First-principles data

Within rev-vdW-DF2, the band of the O-H stretch of hydrogen-bonded OH bonded to Si (one mode per cell) at the reacting site after the step O-SiMe3* + MgCp2 → O-Mg(C5H5)* + Si(C5H5)Me3 (earlier: SiMe3(NMe2) binds at O-H and loses NMe2 as HNMe2) on alpha-cristobalite SiO₂ (101) surface carrying 4.9 × 10¹⁴ single silanols/cm² (simulation cell of 1.6 nm²) (remark: such values missed their lab check in r2SCAN+rVV10; the product may have lower forms) is found to have a wave number (harmonic) of 3381 cm^-1. The band of the torsion of OH bonded to Ga (one mode per cell) at the reacting site before the step O-H* + WF6 → O-WF5* + HF on amorphous InGaZnO₄ slab bearing 6.9 OH per square nanometer of surface (simulation cell of 1.2 nm²) was studied in r2SCAN+rVV10 (remark: such values missed their lab check in r2SCAN+rVV10; one small patch, and a learned potential made the glass), where its wave number (harmonic) equals 522 cm^-1 and its vibrational wavenumber in the harmonic approximation with hydrogen exchanged for deuterium equals 381 cm^-1. The band of the wag of NH2 bonded to Hf and Si (the 2nd highest in wavenumber of 3 such; one mode per cell) at the reacting site before the step N-HfCl3* + N2H4 → N-HfCl2(NHNH2)* + HCl (earlier: HfCl4 binds at N-H and loses Cl as HCl) on β-Si₃N₄(0001) surface terminated with 6.0 NH₂ and 6.0 NH per nm² (simulation cell of 1.5 nm²) was studied in r2SCAN+rVV10 (remark: such values missed their lab check in r2SCAN+rVV10), where its wave number (harmonic) equals 909 cm^-1. Within HSE06 at r2SCAN's lattice, a vacancy on the Sc sublattice complexed with a N-on-O substitution in bixbyite scandia (charge +4, C1 symmetry, local vibrational mode: the 3rd highest of 5 found about its light atoms, mostly of atoms other than the defect's N) (remark: its lab check passed, but had no case like this) is found to have a wave number within the harmonic approximation of 1136 cm^-1. Within r²SCAN, a Si-on-Ga substitution complexed with a Be-on-Ga substitution in beta-gallium(III) oxide (charge 0, at a 4-fold site of Ga, C1 symmetry, local vibrational mode: the 2nd highest of 4) (remark: its lab check passed, but had no case like this) is found to have a wave number within the harmonic approximation of 875 cm^-1, an ω_harm (defect ²⁸Si → ³⁰Si) of 865 cm^-1 and a harmonic vibrational frequency with ¹⁸O substituted for ¹⁶O at an O site 1.65 Å from the defect Si atom of 860 cm^-1. The band of the C-C stretch of CH3 bonded to C (mixed with the symmetric N-C stretch of CH bonded to two C and N; the 3rd highest in wavenumber of 3 such; one mode per cell) at the reacting site after the step SiH3(NiPr2) → SiH3* + NiPr2* on bare molybdenum (110) substrate (simulation cell of 1.1 nm²) was studied in PBEsol (remark: such values missed their lab check in r2SCAN+rVV10; the product may have lower forms), where its wave number (harmonic) equals 755 cm^-1. Within PBEsol, the band of the symmetric Ir-O stretch of O bonded to C and Ir (mixed with the C-C stretch of CH3 bonded to C; one mode per cell) at the reacting site after the step Si-H* + Ir(acac)3 → Si-Ir(acac)2* + Hacac on (2×1)-reconstructed Si(100) surface with each dimer atom capped by a single H (simulation cell of 1.2 nm²) (remark: the product may have lower forms) is found to have a wave number (harmonic) of 479 cm^-1. A La-on-Al substitution complexed with a C-on-Al substitution in α-aluminum oxide (charge -1, C1 symmetry, local vibrational mode: the highest of 2) was studied in PBEsol at r2SCAN's lattice (remark: its lab check passed, but had no case like this), where its wave number within the harmonic approximation equals 1087 cm^-1. Within HSE06 at r2SCAN's lattice, the F interstitial complexed with a Zn-on-Ga substitution in wurtzite gallium(III) nitride (charge 0, C1 symmetry, local vibrational mode: the 2nd highest of 2, mainly a stretch of Zn-F, in a phonon gap) (remark: its lab check passed, but had no case like this; the structure may be metastable in r2SCAN) is found to have a harmonic vibrational frequency (72-site supercell, single k-point) of 407 cm^-1. C on Ge's site next to interstitial F in diamond-cubic Ge in Fd-3m (at the measured lattice, charge +1, Cs symmetry, local vibrational mode: the highest of 4) was studied in HSE06, where its harmonic vibrational frequency (64-site supercell, single k-point) equals 588 cm^-1. Within r²SCAN, the O interstitial complexed with a B-on-Si substitution in zincblende SiGe (an ordered alloy, charge -1, C1 but nearly Cs symmetry, local vibrational mode: the highest of 6, mainly a stretch of Si-O) (remark: the structure may be metastable in r2SCAN) is found to have a wave number within the harmonic approximation of 1032 cm^-1, a harmonic vibrational frequency (64-site supercell, single k-point) of 1032 cm^-1, a harmonic wavenumber after ¹⁶O → ¹⁸O isotopic substitution of the defect's oxygen of 987 cm^-1 and a harmonic vibrational frequency with silicon-30 substituted for silicon-28 at a site 1.60 Å from the defect's oxygen atom of 1025 cm^-1. Within r²SCAN, As on C's site next to interstitial C in C in Fd-3m (charge +2, C1 but nearly Cs symmetry, local vibrational mode: the highest of 3 found about its light atoms, mainly a stretch of C-C) is found to have a wave number within the harmonic approximation of 1865 cm^-1, a harmonic wavenumber ν̃ with the defect's carbon-12 atom replaced by carbon-13 of 1828 cm^-1 and a harmonic wavenumber for ¹²C → ¹³C substitution at a site 1.30 Å from the C atom of the defect of 1836 cm^-1.